According to r2SCAN, Hf2Zr5TiC4N4 (No. 12) has a mean distance from Ti to its 6 nearest neighbours of 2.226 Å and a mean distance from Zr to its 6 nearest neighbours of 2.306 Å.